Computed values

1. triclinic Ge2MgO5 [P-1]: LAK conduction-band effective mass 0.34 m0
2. tetragonal C7Hf2Ta5 [I4/mmm]: SevenNet-0 (machine-learned potential) C44 97.73 GPa